Calculated properties

The point defect Ba$_{Rb}$ in RbNaMg$_{2}$P$_{2}$ (P4mm) (1 in every 8 substituted) was studied in GGA-PBEsol, where its substitutional energy equals -0.3 eV.
The point defect K$_{Cs}$ in CsCl$_{2}$ (I4/mmm) (1 in every 10 substituted) was studied in MACE-MPA-0+D3(BJ) (machine-learned potential), where its substitutional energy equals 0.2 eV.
Within BEEF-vdW, the point defect Pd$_{Co}$ in Co$_{2}$Al$_{3}$Si (Fd-3m) (1 in every 8 substituted) is found to have a substitutional energy of 0.7 eV.
Pb substituting for Ag in AgNi2AsO6 (R3) (1 in 4) was studied in r2SCAN meta-GGA, where its substitutional energy equals -1.9 eV.